Computed values

Within MACE-MPA-0 (machine-learned potential), P2 Sc3 Se1 (Immm) is found to have a heat of formation of -1.6 eV atom⁻¹. sanmartinite (ZnWO$_{4}$) ([001] axis strained by +2.4%, remaining dimensions unchanged) was studied in DD-r2SCANH, where its calculated bandgap energy equals 5.0 eV.